K migration by the vacancy mechanism in VN (P-6m2) (on V's site, paired with a vacancy of V) was studied in DFT-r2SCAN (remark: a structure wasn't relaxed in its final electronic state), where its Bader charge of K in the lowest-energy configuration equals 0.62 e, its magnetic moment of K in the lowest-energy state equals 0.1 μB, its relaxation volume in the lowest-energy state equals 10.3 Å³, its closest K-N contact in the lowest-energy structure equals 2.21 angstrom and its closest K-V contact in the lowest-energy structure equals 2.82 angstrom.

Within RPBE//rev-vdW-DF2, the reaction cyclo[CH(SiCl2)CHCHCHCH]* → (Cp)* + SiCl2* on Mo/Si-terminated tetragonal MoSi2(110) is found to have an intrinsic activation energy of the surface step, from the adsorbed reactant of 0.74 eV.

the reaction Ru(C6H6)(chd)* → Ru(cyclo[CH2CHCHCHCHCH])(C6H6)* + H* on Ru(10-15) precovered with 1.2 chd per nm² (1.69 nm² cell, chd: 1,3-cyclohexadiene) was studied in rev-vdW-DF2 (remark: this method missed its lab check on clean surfaces' barriers; DFT didn't follow the whole path), where its E_TS relative to the gas-phase reactant equals -2.91 eV.

Within r²SCAN+rVV10 on rev-vdW-DF2 geometries, an ordered monolayer of the alcohol C8H18O (R-OH → RO* + ½ H2, R = octyl) on bare Mo(110) (4.09 molecules per nm², 2 per cell) (remark: this kind of calculation missed its lab check; such changes were mostly too negative) is found to have a work function difference (coated minus uncoated) of -2.06 eV.

The Pt_i defect in bixbyite La2O3 (best-case growth conditions for incorporation, μ_Pt = 0 eV with the elemental standard state as zero) was studied in r²SCAN with HSE06 band edges (remark: a lower state may be missing; the defect may not keep this charge in a larger cell; an unsure finite-size correction; not checked against measurements), where its energy of formation for net charge +5 with the electron chemical potential at the VBM equals -3.86 eV.

Within DFT-HSE06, a vacant N site near the interface of Si3N4 on both polar faces of GaN (at a depth of 1.4 Å in GaN, measured from interface 1 between its Ga face (0001) and Si3N4) (remark: one site in one model; this method missed its lab check) is found to have an energy of the +3/+1 transition level relative to the valence-band edge of GaN of 0.44 eV.

An In atom (bonded to 6 O; 3.06 Å from the defect) at interstitial H (charge +1; as a hydroxyl; nearest metals Zn at 2.5 Å, In at 2.6 Å, In at 2.7 Å, In at 3.1 Å and Zn at 3.1 Å) in amorphous In-Zn-O with In:Zn = 2:1 was studied in HSE06 on r²SCAN geometries (remark: such values missed their lab check, which had only other elements; a learned potential made the glass; includes a lasting rearrangement of the glass), where its C_Q (e²qQ/h) of ¹¹⁵In equals -261 MHz.

Within RPBE//r²SCAN+rVV10, palladium (111) surface, bare before adsorption, with 11.4 × 10¹⁴ Br atoms/cm² adsorbed (0.79 nm² surface cell) (remark: a rebuilt layer, which a real surface needn't reach; its electronic state is in doubt; r2SCAN+rVV10 missed its lab check on level shifts; r2SCAN+rVV10's magnetism here may be an artefact) is found to have a work function Φ of 5.37 eV and a ΔWF vs. unmodified surface of 0.34 eV.

The Rh_Y defect in YAl3N4 (Cm) (ordered phase of the alloy) was studied in DFT-HSE06, where its d_min(Rh–N), q = -1 equals 2.11 angstrom, its off-center displacement of Rh (charge state -1) equals 0.16 angstrom, its d_min(Rh–N), q = -2 equals 2.08 angstrom and its off-center displacement of Rh (charge state -2) equals 0.38 angstrom.

Within DFT-r2SCAN, an ordered alloy with Sb on 1 of 8 As sites in GaAs (F-43m) (neutral Ga8As7Sb supercell, space group F-43m, uniaxial tension along [111], all other stress components relaxed) is found to have a volume strain ε_V in tension at ε = 1% of 0.7 %, a volume strain ε_V in tension at ε = 2.5% of 1.7 %, a volume strain ε_V in tension at ε = 5% of 3.5 %, a volume strain ε_V in tension at ε = 7.5% of 5.4 %, a volume strain ε_V in tension at ε = 10% of 7.4 % and a volume strain ε_V in tension at ε = 12.5% of 9.5 %.

Within r²SCAN on a learned potential's geometries, an extra C atom in amorphous Ru70Ta30 (mean over cells) (remark: a learned potential made the glass; too high, as those sites weren't relaxed in DFT) is found to have a median of E_site − E_min over the other sites of 1.21 eV.

Cl replacing Ni at the coincident-site interface formed by Si-terminated NiSi2(111) and Ta-terminated WC-type TaN(0001) (solute coverage 1 atom per 0.88 nm², 7:12 coincidence cell, 10.9° rotation, TaN strained -1% and -1%) was studied in DFT-PBEsol (remark: the same calculation in r2SCAN missed its lab check; an idealized interface, with no sites tried inside the TaN; the conductor would break within itself first), where its solute-induced change in the work of separation per solute atom in the Rice-Wang model, solute on the NiSi2 side after fracture (negative = embrittling) equals -2.33 eV.